Formula & Space group & System & Functional & Remark & Formation energy (EF = Eg/2) [eV] \\
\hline
antimonselite (antimony(III) selenide) & - & oxygen substituting for selenium, site 4c at 0.21 0.25 0.31, in the growth that favours it most & r2SCAN+rVV10 with HSE06 band edges & further charges may be stable & 0.71 \\
AgBS₂ & R3c, No. 161 & silicon substituting for boron, in the growth that favours it most & r2SCAN with HSE06 band edges & - & 1.38 \\
hexagonal Li3P & P63/mmc & P vacancy, in the growth that favours it most & r2SCAN with HSE06 band edges & further charges may be stable & 0.00 \\
BiRhSe & P213 & N on Se's site, in the growth that favours it most & r2SCAN with HSE06 band edges & - & 3.87 \\
K₂LiGaF₆ & Fm3̄m, No. 225 & lithium vacancy, in the growth that favours it most & r2SCAN with HSE06 band edges & further charges may be stable & -0.99 \\
ordered Mg₀.₅Cd₀.₅O & R3m, No. 160 & lithium substituting for magnesium, in the growth that favours it most & r2SCAN with HSE06 band edges & further charges may be stable & 1.00 \\
K₃Ag₃As₂ & R3̄m, No. 166 & potassium-on-silver antisite defect, in the growth that favours it most & r2SCAN+rVV10 with HSE06 band edges & - & 1.58 \\
K₃NaTh₂O₆ & C2/c, No. 15 & magnesium substituting for sodium, in the growth that favours it most & r2SCAN with HSE06 band edges & - & 0.98 \\